Simulation summary

At the r2SCAN level, oxygen-vacancy–nitrogen complex near the interface of an amorphous Al2O3 film on amorphous SiO2 (1.2 Å deep in a-Al2O3, measured from interface 1) (remark: one site in one model; shallow levels aren't counted; includes a wider rearrangement of the stack) shows an equilibrium trap charge state with EF at Ev of a-Al2O3 of 2 e and a stable charge state at the CBM of amorphous Al2O3 of -1 e.